Relaxed structures from a DFT study of the reaction Ti(N(CH3)2)2Cl2* → Ti(CH3NCH2)(N(CH3)2)Cl2* + H* on Al-terminated γ-TiAl(110) precovered with 7.3 Cl per nm²

They can include metastable forms and reference structures, such as a clean host or a free molecule. Learned potentials proposed many of the starting structures, and made any amorphous part.

A slab (Al48Cl10Ti36), relaxed in rev-vdW-DF2 with the first 48 atoms held:
94
Lattice="12.1905 0 0 -4.0635 11.2331 0 0 0 27.5" pbc="T T F"
Al 0 1.404 6
Al 4.064 1.404 6
Al 8.127 1.404 6
Al 0 4.212 6
Al 4.064 4.212 6
Al 8.127 4.212 6
Al 0 7.021 6
Al 4.064 7.021 6
Al 8.127 7.021 6
Al 0 9.829 6
Al 4.064 9.829 6
Al 8.127 9.829 6
Ti 2.032 0 7.404
Ti 6.095 0 7.404
Ti 10.159 0 7.404
Ti 2.032 2.808 7.404
Ti 6.095 2.808 7.404
Ti 10.159 2.808 7.404
Ti -2.032 5.617 7.404
Ti 2.032 5.617 7.404
Ti 6.095 5.617 7.404
Ti -2.032 8.425 7.404
Ti 2.032 8.425 7.404
Ti 6.095 8.425 7.404
Al 0 1.404 8.808
Al 4.064 1.404 8.808
Al 8.127 1.404 8.808
Al 0 4.212 8.808
Al 4.064 4.212 8.808
Al 8.127 4.212 8.808
Al 0 7.021 8.808
Al 4.064 7.021 8.808
Al 8.127 7.021 8.808
Al 0 9.829 8.808
Al 4.064 9.829 8.808
Al 8.127 9.829 8.808
Ti 2.032 0 10.212
Ti 6.095 0 10.212
Ti 10.159 0 10.212
Ti 2.032 2.808 10.212
Ti 6.095 2.808 10.212
Ti 10.159 2.808 10.212
Ti -2.032 5.617 10.212
Ti 2.032 5.617 10.212
Ti 6.095 5.617 10.212
Ti -2.032 8.425 10.212
Ti 2.032 8.425 10.212
Ti 6.095 8.425 10.212
Al 8.107 1.41 11.56
Al 0.01 4.194 11.642
Al 4.086 4.194 11.649
Al 8.085 4.248 11.557
Al 4.072 6.987 11.609
Al 8.128 7.074 11.626
Al 4.066 9.801 11.579
Al 0.002 1.435 11.705
Al 4.069 1.377 11.678
Al -0.002 6.997 11.696
Al 0.01 9.801 11.7
Al 8.146 9.873 11.686
Ti 9.953 2.874 12.943
Ti 10.046 0.08 12.978
Ti 6.133 2.783 13.001
Ti 6.119 5.632 12.958
Ti 9.993 5.642 12.996
Ti 6.116 8.463 12.976
Ti 2.135 11.209 12.992
Ti 2.153 2.82 13.097
Ti 2.124 8.339 13.054
Ti -2.045 8.419 13.093
Ti -2.018 11.21 13.075
Ti 2.103 5.499 13.153
Al -0.203 4.247 14.287
Al 8.011 4.245 14.316
Al 4.214 7.023 14.311
Al 4.092 9.81 14.305
Al 0.357 6.983 14.483
Al 0.552 9.829 14.547
Al 8.103 1.425 14.555
Al 7.026 9.825 14.935
Cl 1.487 1.419 14.987
Al 5.154 1.365 15.003
Al 11.206 1.392 15.023
Al 5.105 4.229 15.03
Al 7.109 6.99 14.991
Cl -1.907 6.84 15.144
Cl 2.688 4.189 15.192
Cl -1.694 9.836 15.163
Cl -0.654 3.289 16.4
Cl 8.203 1.44 16.752
Cl 7.419 10.974 16.838
Cl 4.389 0.872 16.955
Cl 5.416 4.45 17.148
Cl 7.558 7.303 17.075
